Simulation summary

r2SCAN+rVV10 gives the reaction F* + H* → HF(g) (recombinative desorption) at neighbouring atoms of two dimers in one row (Si-F and Ge-H) on otherwise clean Si(001) 2×1 (2.36 nm² cell) (remark: its k-points omit Γ, so the gap may be too wide; the reference surface relaxed to a lower form) an E$_{LUMO}$ − E$_{vac}$ of the slab after reaction, with any gaseous byproduct removed of -4.75 eV.